Calculated properties

formula, space group, case, theory, remark, result
"a-Si2N2O with 1.7 NH2/nm², 3.4 OH/nm² and 3.4 NH/nm²", -, "surface N atom (bonded to 2 H and Si, and to C of the adsorbate; donating 2 H bonds to N; 0.6 Å below the adsorbate-free surface's top heavy atom) beside intact adsorbed MeCHO, 0.85 nm⁻² coverage", r2SCAN ΔSCF on r2SCAN+rVV10 geometries, "its lab check passed, but had no case like this; one small patch, and a learned potential made the glass; the surface is metastable, as it has a lower form; at best metastable, as a reacted form is lower", "EB(N 1s) (adsorbate-free surface E_vac = 0, calibrated to one experimental line) 404.82 eV; N 1s BE shift from the substrate signal 2.62 eV; initial-state contribution to the N 1s core-level shift relative to the substrate peak 1.92 eV; final-state contribution to the N 1s core-level shift relative to the substrate peak 0.70 eV"
amorphous In-Ga-Zn oxide (In:Ga:Zn = 3:1:2), -, "In atom (with a share of the trapped electrons; neighbours O at 2.20, 2.26, 2.28, 2.40 and 2.59 Å; nearest metal In at 2.90 Å; 2.02 Å from the defect) at an O vacancy (charge 0; the missing O was bonded to 4 In; nearest metals In at 2.0 Å, In at 2.1 Å, In at 2.2 Å, In at 2.6 Å and Ga at 3.5 Å)", r2SCAN meta-GGA, not checked against measurements; a learned potential made the glass; includes a lasting rearrangement of the glass; with the core hole its sign may differ, initial-state chemical shift of the In 1s binding energy from its mean in the defect-free film 0.58 eV; initial-state In 1s core-level binding energy shift relative to the same atom in the defect-free structure 0.53 eV
monoclinic ZrO2, -, "Nb_Zr-Sr_Zr associate, charge 0, spin 1/2, about C1 symmetry, nucleus: Zr with 7 O at 2.04 to 2.32 Å, 3.91 Å from the atom with the most spin", HSE06 hybrid DFT, this charge is never the stable one; the isotropic part is numerically unsure by about 3 MHz; the isotropic part lacks core polarization, ⁹¹Zr hyperfine interaction tensor eigenvalue closest to zero -3.72 MHz; A(⁹¹Zr) principal value (middle in magnitude) -3.80 MHz; largest-magnitude principal value of the ⁹¹Zr hyperfine tensor -14.2 MHz
solid Hf(C12H24N3)2Cl2 (C12H24N3 has SMILES CC(C)N=C([N-]C(C)C)N1CCCCC1), -, "molecular crystal, SG P-1, 2 f.u./primitive cell, hypothetical packing modeled on the Ti analog", PBE0-D4//rev-vdW-DF2, the same calculation in rev-vdW-DF2 missed its lab check on differences between like compounds, "electronic sublimation energy (no vibrational corrections) 146.8 kJ mol⁻¹; molar enthalpy of sublimation at T = 298 K, taken as the electronic sublimation energy minus 2RT 141.9 kJ mol⁻¹; D4 dispersion correction to the static sublimation energy 157.1 kJ mol⁻¹"
amorphous indium gallium zinc oxide with an atomic ratio of In:Ga:Zn = 1:2:1, -, "O atom (bonded to 1 In and 2 Ga; 3.10 Å from the defect) at an O vacancy with one H 3.3 Å away (charge -1; as H on metal; the missing O was bonded to 2 Ga and 1 Zn; the metals nearest to the vacant site are In at 1.5 Å, Ga at 1.8 Å, Zn at 2.1 Å, In at 3.2 Å and Ga at 3.3 Å)", LAK on r2SCAN geometries, "such values missed their lab check; a learned potential made the glass; metals trap two of the electrons, and in HSE06 such forms are almost never as stable as charge +1", C_Q (e²qQ/h) of ¹⁷O 4.12 MHz
SiH3Cl adsorbed on Ru/Si-terminated CsCl-type RuSi(110) precovered with 6.2 CO per nm², -, cell cross-section 0.97 nm^2, r2SCAN+rVV10//rev-vdW-DF2, the same calculation in rev-vdW-DF2 missed its lab check on clean surfaces; it may split as it lands; an adsorbed state may be short-lived, adsorption energy difference from the bare surface (positive if weaker) 0.62 eV
interstitial H in amorphous Sn-Zn oxide (Sn:Zn = 1:1), -, 155-atom sample no. 1, HSE06 + transition-state theory with r2SCAN prefactors, "a learned potential made the glass; the activation energy is too high, to judge by measurements on In-Ga-Zn oxides", "activation energy for defect diffusion (charge +1, 100–400 °C) 1.42 eV; log10 of the frequency factor D0 for diffusion in cm²/s, charge +1, 100–400 °C -0.9"
gaseous W(iPr)Cl5, -, name: pentachloro(isopropyl)tungsten, binary-encounter-Bethe (BEB) theory on G0W0 levels//ωB97X-D3(BJ), not checked against measurements, maximum total electron-impact ionization cross section 31.5 Å²; electron energy E_max at peak ionization cross section 69 eV
clean AlN(10-10) surface, -, "Cl atom (bonded to Cl, and to Al of the surface) of intact adsorbed Cl2, 1.08 nm⁻² coverage", PBEsol ΔSCF on r2SCAN+rVV10 geometries, "its lab check passed, but had no case like this; at best metastable, as a reacted form is lower; less sure, as electrons probably drifted into a level that the hole pulls down", "EB(Cl 2p3/2) (adsorbate-free surface E_vac = 0, calibrated to one experimental line) 204.93 eV"
amorphous indium gallium zinc oxide with an atomic ratio of In:Ga:Zn = 2:1:3, -, "H atom (neighbours In at 1.82 Å (which has 4 O), Zn at 1.83 Å (4 O); nearest O at 2.49 and 2.54 Å; H at 2.17 Å) at an O vacancy holding two H (charge 0; as two H on metals; the missing O was bonded to 3 In and 1 Zn; nearest metals In at 2.0 Å, Zn at 2.3 Å, In at 2.5 Å, In at 2.5 Å and Zn at 2.6 Å)", r2SCAN meta-GGA, "such values missed their lab check, which had only other elements; a learned potential made the glass", ²H quadrupole coupling constant C_Q 0.042 MHz; EFG asymmetry parameter η 0.58
amorphous HfO2 surface with 6.7 OH groups per square nanometer, -, "reaction O-H* + AlMe2Cl → O-AlMeCl* + CH4 (first ligand exchange), slab area 1.19 nm² per cell", r2SCAN+rVV10, not checked against measurements; includes a rearrangement of the surface; one patch of a glass that a learned potential made; other bonds change too, adsorption energy prior to reaction (negative values indicate binding) -2.25 eV
"Si3≡C• dangling bond near the SiO2/4H-SiC polar-face interfaces, model 4", -, "0.7 Å into the 4H-SiC from interface 2, the C face, (000-1), of 4H-SiC against SiO2, total charge 0, reaction: C• + H2 → C-H + H", RPBE, one path at one site in one model; the same calculation in HSE06 missed its lab check, "initial-state energy on the reaction path, measured from the bare neutral dangling bond and isolated H2 0.25 eV; transition-state energy relative to the isolated neutral dangling bond and gas-phase H2 0.71 eV; final-state energy relative to the isolated neutral dangling bond and gas-phase H2 0.49 eV; total-energy change from separated reactants to separated products 0.32 eV"
ZrSiO4, I41/amd, "La on Zr's site next to interstitial H, charge +1, spin 1/2, about C1 symmetry, nucleus: O with 1 Si at 1.68 Å, 1 Zr at 2.22 Å and 1 La at 2.58 Å, with the most spin", PBEsol on HSE06 geometries, this charge is never the stable one, ¹⁷O isotropic hyperfine coupling constant -27.8 MHz; ¹⁷O anisotropic HFCC A_aniso (A∥ = A_iso + 2A_aniso) -47.5 MHz; ¹⁷O NQCC -4.20 MHz; net unpaired spin inside the atomic Voronoi polyhedron 0.311 electrons
amorphous indium gallium zinc oxide with an atomic ratio of In:Ga:Zn = 3:2:1, -, "In atom (bonded to 5 O; to 6 O without the defect; 2.74 Å from the defect) at an O vacancy (charge 0; the missing O was bonded to 2 In, 1 Ga and 1 Zn; nearest metals Zn at 1.5 Å, Ga at 1.7 Å, In at 2.2 Å, In at 2.7 Å and In at 3.2 Å)", HSE06 on r2SCAN geometries, "such values missed their lab check, which had only other elements; a learned potential made the glass; the sign means little, as η is near 1", quadrupole coupling constant C_Q of ¹¹⁵In 201 MHz
OH on Se's site in free-standing monolayer WSe2 (2H) under 2% biaxial compression, -, -, r2SCAN+rVV10, such values missed their lab check, (+/0) level relative to the valence band maximum 1.14 eV; (+/0) level's depth below the conduction band minimum 0.63 eV; (+1/0) charge transition level relative to the vacuum level -4.13 eV; (0/−) level relative to the valence band maximum 1.70 eV; (0/−) level's depth below the conduction band minimum 0.07 eV; (0/-1) charge transition level relative to the vacuum level -3.57 eV
"TiO2 (anatase, 16 f.u.) with Ti partially replaced by 1 Al and 1 V", -, "lowest-energy ordering sampled, stress-free Pm structure", r2SCAN+rVV10, not checked against measurements, average bond length dav of Ti 1.941 Å; effective coordination number (ECN) of titanium 5.9; average bond length dav of Al 1.909 Å; effective coordination number (ECN) of aluminum 5.9; average bond length dav of V 1.853 Å; effective coordination number (ECN) of vanadium 5.6
amorphous In2O3 (a-In2O3), -, "In atom (bonded to 5 O and 1 H; to 5 O without the defect; 2.38 Å from the defect) at an O vacancy holding one H (charge -1; as H on metal; the missing O was bonded to 3 In; nearest metals In at 1.7 Å, In at 1.9 Å, In at 2.2 Å, In at 3.3 Å and In at 3.7 Å)", r2SCAN meta-GGA, "such values missed their lab check, which had only other elements; a learned potential made the glass; the structure isn't a minimum in HSE06; it may ionize in a larger cell; metals trap two of the electrons, and in HSE06 such forms are almost never as stable as charge +1", quadrupole coupling constant C_Q of ¹¹⁵In 265 MHz; EFG asymmetry parameter η 0.85
gaseous Si(NH2)(NMe2), -, name: amido(dimethylamido)silicon, G0W0@ωB97X-D3(BJ)//ωB97X-D3(BJ), -, "binding energy of occupied level 1, counted from the highest, with levels of like energy grouped 8.6 eV; binding energy of occupied level 2, counted from the highest, with levels of like energy grouped 8.9 eV; binding energy of occupied level 3, counted from the highest, with levels of like energy grouped 10.7 eV; binding energy of occupied level 4, counted from the highest, with levels of like energy grouped 12.8 eV; binding energy of occupied level 5, counted from the highest, with levels of like energy grouped 13.3 eV; binding energy of occupied level 6, counted from the highest, with levels of like energy grouped 14.0 eV"
CH3NH on Al-terminated Ni2Al3(10-11), -, -, optB88-vdW//rev-vdW-DF2, the same calculation in rev-vdW-DF2 missed its lab check, "formation energy (gas-phase references: CH4, NH3, H2) -0.78 eV"
α-cristobalite SiO2(101) with a single-silanol density of 4.9 nm⁻², -, "reaction O-SiF3* + H2O → O-SiF2(OH)* + HF (co-reactant's ligand exchange; following O-H* + SiF4 → O-SiF3* + HF; the grafted Si is bonded to one O of the surface), slab area 1.63 nm² per cell", r2SCAN+rVV10, -, zero-point correction to the barrier height measured from the adsorbed reactants -0.11 eV; ΔZPE (separated reactants → transition state) 0.00 eV; vibrational zero-point contribution to the adsorption energy ΔE_ads in the pre-reaction complex 0.11 eV; ΔZPE (separated reactants → separated products) 0.01 eV
amorphous Ga2O3 (a-Ga2O3), -, "O atom (bonded to 3 Ga; 3.69 Å from the defect) at an O vacancy holding one H (charge +1; as H on metal; the missing O was bonded to 3 Ga; nearest metals Ga at 1.9 Å, Ga at 2.2 Å, Ga at 2.2 Å, Ga at 3.2 Å and Ga at 3.4 Å)", r2SCAN meta-GGA, such values missed their lab check; a learned potential made the glass, C_Q (e²qQ/h) of ¹⁷O 5.67 MHz; EFG asymmetry parameter η 0.25
the reaction AlH(CH3)2* → Al(CH3)2* + H* on Al/Sc-terminated Al3Sc(111) precovered with 8.6 CH3 per nm², -, 1.16 nm² cell, rev-vdW-DF2, this method puts whole depositions too far uphill, "reaction energy E_rxn, non-interacting separate adsorbates 0.02 eV"
ferroelectric LiNbO3, R3c, Gd_Li defect, DD-RSH-CAM, -, ZPL (h⁺ capture at q = +1) 5.10 eV; E_rel (h⁺ capture at q = +1) 0.80 eV; avg. phonon energy (h⁺ capture at q = +1) 84 meV; lower-bound estimate of the Huang–Rhys parameter S for hole trapping in charge state +1 9.5; classical energy barrier for hole capture by multiphonon emission at charge +1 5.81 eV; emission maximum assuming radiative hole capture by a center of charge +1 4.30 eV
the gas-phase dissociative ionization e⁻ + NiCl2(tmeda) → NiCl2 + tmeda⁺ + 2 e⁻, -, tmeda: tetramethylethylenediamine, PBE0-D3(BJ)//ωB97X-D3(BJ), not checked against measurements, minimum energy thermochemically required for the reaction at 0 K 9.12 eV
"rearranged form of fluorinated wurtzite ZnO(10-10), with F", -, "recoil ejection of O from the surface, O knocked outward at 0° to the surface normal, starting 1.75 Å below the highest atom, 4 O-Zn bonds to the substrate, 1.34 nm² supercell at 0 K", PBEsol on r2SCAN geometries, not checked against measurements, energy cost of removing a neutral oxygen atom with all atomic positions fixed 7.16 eV
gas-phase protolytic ligand exchange between VCl4 and HN(CH3)2 forming V(N(CH3)2)Cl3 and HCl, -, -, ωB97M-V//ωB97X-D3(BJ), -, Eckart transmission coefficient for the highest-energy transition state at 100 °C 1.7; Eckart transmission coefficient for the highest-energy transition state at 200 °C 1.4; Eckart transmission coefficient for the highest-energy transition state at 300 °C 1.2; Eckart transmission coefficient for the highest-energy transition state at 400 °C 1.2
"MoO2Cl2/Mo3Si(110) (Si-terminated, Si precoverage 17.7 nm⁻²)", -, cell cross-section 1.35 nm^2, rev-vdW-DF2, "the surface itself rearranges; the layer rearranges into a higher form than its reference, and a lower one may exist; an adsorbed state may be short-lived; the search may have missed a lower arrangement of the layer", "shortest Mo-Si distance (adsorbate Mo, surface Si) 2.46 Å; shortest Cl-Si distance (adsorbate Cl, surface Si) 2.19 Å; shortest O-Si distance (adsorbate O, surface Si) 1.65 Å; r_max(Mo–Cl), adsorbate-internal bonds 2.72 Å; r_max(Mo–O), adsorbate-internal bonds 1.96 Å"
vapor-phase conversion of RuCl2(CO)3 and Zn(C2H5)2 into Ru(C2H5)Cl(CO)3 and Zn(C2H5)Cl by exchange of ligands, -, -, ωB97M-V//ωB97X-D3(BJ), not checked against measurements, enthalpy of reaction at 298 K -116.0 kJ mol⁻¹; reaction free energy ΔG at 100 °C and 1 bar -107.6 kJ mol⁻¹; reaction free energy ΔG at 200 °C and 1 bar -105.9 kJ mol⁻¹; reaction free energy ΔG at 300 °C and 1 bar -104.2 kJ mol⁻¹; reaction free energy ΔG at 400 °C and 1 bar -102.6 kJ mol⁻¹
"Pd(111) slab, initially bare, with O surface coverage of 22.9 atoms per square nanometre", -, "removal of one surface atom as Pd(g), 0.79 nm^2 surface supercell", rev-vdW-DF2//r2SCAN+rVV10, "not checked against measurements; a rebuilt layer, which a real surface needn't reach; an upper bound; its electronic state is in doubt; r2SCAN+rVV10's magnetism here may be an artefact", "removal energy at the easiest site found, with any ligands taken from the surface 4.55 eV"
H2O(ads) → OH(ads) + H(ads) on Me-amd-precovered (2.4 nm⁻²) Ru(10-15), -, "1.69 nm² cell, Me-amd: N,N'-dimethylacetamidinate", optB88-vdW//rev-vdW-DF2, the same calculation in rev-vdW-DF2 missed its lab check on clean surfaces' barriers; any barrier to entering the layer is left out, "Ea,app (from the gas-phase reactant) 0.04 eV"
reaction Cu(dmap)2(g) + [Al(N(CH3)2)3]2(g) + 3 H2(g) → CuAl2(s) + Hdmap(g) + CH3N(CH3)CH2C(CH3)O(g) + 6 HN(CH3)2(g), -, "Hdmap: 1-dimethylamino-2-propanol, dmap: 1-dimethylamino-2-propoxide", optB88-vdW//rev-vdW-DF2, "this method missed its lab check, putting depositions too far uphill", ΔE_elec of reaction 3.08 eV; reaction Gibbs energy at 200 °C with all gaseous species at partial pressures of 1 bar 0.18 eV; reaction Gibbs energy at 300 °C with all gaseous species at partial pressures of 1 bar -0.50 eV; reaction Gibbs energy at 400 °C with all gaseous species at partial pressures of 1 bar -1.15 eV
ZrC, Fm-3m, Au migration by the interstitial mechanism, PBEsol on r2SCAN geometries, not checked against measurements, "migration barrier in all three dimensions 3.07 eV; transition-state solution energy of Au, highest saddle, vs. elemental bulk Au 9.87 eV; energy of the true interstitial relative to the lowest-energy configuration, in which it occupies a host site 2.49 eV; Em for the direct interstitial mechanism, solute never residing on a host site 0.57 eV"